diffusion of the Si self-interstitial along the coincidence interface of tetragonal WSi2(110) with Si-terminated 3C-SiC(111), 4:9 surface unit cells, twist angle 0.2°, in-plane strain in SiC of -1.7% and -2.5% by DFT-r2SCAN (remark: this method missed its lab check; an idealized interface) -> migration barrier in the easiest direction minus the bulk's, plus the segregation energy -2.96 eV